First-principles data

[DFT-HSE06] cubic yttrium oxide, nearest-neighbor Ca_{Y}–N_{O} pair, charge +2, spin 1, on the Y site with 6 O at a mean 2.28 Å, about C1 symmetry, nucleus: Y with 6 O at 2.13 to 2.62 Å, 3.37 Å from the atom with the most spin (remark: the isotropic part lacks core polarization): smallest-magnitude principal component of A(⁸⁹Y) = -2.04 MHz, intermediate-magnitude principal value of the ⁸⁹Y hyperfine tensor = -2.05 MHz, ⁸⁹Y principal hyperfine coupling constant (largest in magnitude) = -3.73 MHz